Compound	Symmetry	Functional	Highest mode slope [cm-1/GPa]	Highest mode Gruneisen parameter	Least Gruneisen parameter of modes from 50 cm-1	Bulk modulus [GPa]
tetragonal GaInN2	I-42d, tetragonal	r2SCAN meta-GGA	5.7	1.46	0.0	166